YCo3B2 in P6/mmm by DFT (r2SCAN) -> largest atom-resolved magnetic moment 0.62 μB, magnetization 0.00 T, unsigned degree of spin polarisation at EF 0.00 %, ferromagnetic stabilization energy relative to the lowest competing magnetic order -16 meV per magnetic atom